atomic H adsorbed on Si-terminated Mo3Si(110) precovered with 3.0 CO per nm², 1.35 nm² cell
functional: optB88-vdW//rev-vdW-DF2
remark: the same calculation in rev-vdW-DF2 missed its lab check on clean surfaces
formation energy relative to H2(g): -0.05 eV
adsorption energy penalty vs. the clean surface (positive = weaker binding): -0.02 eV

O_i near the SiO2/Si0.75Ge0.25(001) interface, Si0.75Ge0.25 strained to Si, 7.0 Å into the Si0.75Ge0.25 from interface 2, bonded to 2 Si at charge 0, Fermi level at the VBM of Si0.75Ge0.25, against O2 molecules
functional: HISS
remark: one site in one model; not converged with the cell's size; not checked against measurements
E^f (q = 0): -2.94 eV

atomic Ir adsorbed on Al/Ir-terminated IrAl(110) precovered with 15.6 Al per nm², cell cross-section 1.02 nm^2
functional: r²SCAN+rVV10//rev-vdW-DF2
remark: the same calculation in rev-vdW-DF2 missed its lab check on clean surfaces
E_form relative to bulk Ir: -0.01 eV
adsorption energy penalty vs. the clean surface (positive = weaker binding): -1.83 eV

AlH(CH3) adsorbed on the mixed aluminum/nickel-terminated (110) face of NiAl already covered with 7.5 CH3 species per square nanometer, cell cross-section 0.94 nm^2
functional: RPBE//rev-vdW-DF2
remark: the same calculation in rev-vdW-DF2 missed its lab check on clean surfaces; the layer rearranges into a lower form than its reference
ΔEf vs. Al(s) and CH4(g): 0.48 eV
adsorption energy penalty vs. the clean surface (positive = weaker binding): 0.59 eV

Ga vacancy near the SiO2 interface on both polar faces of Al0.25Ga0.75N, 1.2 Å into the Al0.25Ga0.75N from interface 2, the N face, (000-1), of Al0.25Ga0.75N against SiO2, at a site bonded to 4 N, Fermi level at the VBM of Al0.25Ga0.75N, against α-Ga
functional: HISS
remark: one site in one model; the defect moves or rebonds away from this site; includes a wider rearrangement of the stack; not converged with the cell's size; a hybrid's energy for a metal is a doubtful reference; not checked against measurements
E^f (q = +4): -0.10 eV
E^f (q = +3): 0.47 eV

SiHI2 adsorbed on the mixed cobalt/silicon-terminated (100) face of CoSi already covered with 4.3 PF3 species per square nanometer, cell cross-section 1.17 nm^2
functional: r²SCAN+rVV10//rev-vdW-DF2
remark: the same calculation in rev-vdW-DF2 missed its lab check on clean surfaces; the slab's lower magnetic state isn't used
ΔE_form with HI, SiH4 and H2 gases as the energy reference: -2.37 eV
adsorption energy penalty vs. the clean surface (positive = weaker binding): 1.76 eV

interstitial oxygen near the interface between amorphous SiO2 and the underlying amorphous InGaZnO4, 5.1 Å into the amorphous InGaZnO4 from interface 1, bonded to 1 O at charge +2, bonded to 1 Ga + 1 In + 1 Zn at charge 0, Fermi level at the VBM of amorphous InGaZnO4, against O2 molecules
functional: HSE06
remark: one site in one model; includes a wider rearrangement of the stack; not converged with the cell's size; its depth differs with its charge; not checked against measurements
E^f (q = +2): -2.08 eV

interstitial O near the interface of amorphous HfO2 on amorphous Al2O3, 0.9 Å into the amorphous Al2O3 from interface 2, bonded to 2 O at charge +2, bonded to 2 Al + 2 Hf at charge -2, Fermi level at the VBM of amorphous HfO2, against O2 molecules
functional: HISS
remark: one site in one model; its depth differs with its charge; not checked against measurements
E^f (q = +2): -1.35 eV
E^f (q = +1): 0.27 eV